At the DFT-r2SCAN level, hexagonal AlTa₃B₈ [#191] shows a lattice parameter a of 3.045 Å and a unit cell dimension c of 13.46 Å.

At the sX-LDA level, PbSn2ZnSe3S [P1] shows a calculated band gap E_g of 0.82 eV.

At the DFT-HSE06 level, orthorhombic GaZnMg₆ [#38] shows a N(E) within ~0.4 eV of E_F of 0.302 states/eV per atom.

At the DFT-r2SCAN level, monoclinic InCu [#12] shows a lattice parameter a of 12.72 Å, a b lattice parameter of 4.437 Å and a unit cell dimension c of 7.385 Å.

At the DFT-r2SCAN level, the (110) surface of PtAg3Zn4 [P4/mmm] (10.2 Å film) shows an average nearest-neighbor distance of 2.649 Å, a vertical distance between the film's topmost and bottommost nuclei of 8.668 Å and a minimum interatomic distance of 2.545 Å.

According to HISS, an ultrathin sheet of TeSe₂ has a calculated widest DOS gap near the Fermi level E_F of 1.053 eV and a calculated HOMO-LUMO energy gap ΔE_HL of 1.053 eV.

At the DFT-PBEsol level, rhombohedral BiTaNa₂O₆ [#146] shows a G_Hill of 67.26 GPa, a Young's modulus (Voigt–Reuss–Hill average) of 172.0 GPa, an elastic stiffness constant C11 of 235.9 GPa and an elastic stiffness constant C12 of 69.67 GPa.

At the HISS+SOC level, orthorhombic PbTe₂ (001) [#58] (slab thickness = 9.5 Å) shows a CBM depth below vacuum of 4.14 eV.

At the DFT-HSE06 level, the (010) surface of Ni3Sb2As2 [P21/c] (12.7 Å film) shows a work function Φ of 4.86 eV.

At the DFT-PBEsol level, trigonal CdKSbCl₆ [#149] (remark: doubtful) shows a hole effective mass (harmonic mean over directions) of 5.720 m_0.

At the PBEsol+DMFT level, a N substitutional on O (site 1 of 2) in orthorhombic Nb₂SrKO₆ [#65] (site fraction 1/18) shows a maximum long-time d-shell magnetic moment in the paramagnetic phase of 0.109 μ_B and a maximum equal-time d-shell moment of 1.439 μ_B.

According to DFT-r2SCAN, a neutral vacant Hf site in tetragonal HfYGe [#129] (24-atom supercell, referenced to the pure elements) has a formation enthalpy of 1.85 eV.

At the rSCAN level, a neutral vacant Sn site (next to 4 S and 2 Se) in a sheet of SnSSe (24-atom supercell, referenced to the pure elements) (remark: doubtful: it includes the strain energy of another functional's geometry) shows a formation enthalpy of 4.42 eV.

According to DFT-PBEsol, a (001) slab of orthorhombic cerous sulfide (Ce₂S₃) [#62] (slab thickness = 7.6 Å) has a N(E) within ~0.2 eV of E_F of 2.909 states/eV per atom, a spin polarisation of the electronic states near the Fermi level of 93.71 % and a largest on-site spin moment of 0.866 μ_B.

At the MACE-MPA-0 (machine-learned potential) level, a B substitutional on O in cubic In₂Y₆CO [#225] (site fraction 1/4) shows an energy of substitution of 6.41 eV.

According to PET-OMat-S (machine-learned potential), rhombohedral ZnNiPd₂Sc₄ [#166] has a bulk modulus B of 97 GPa.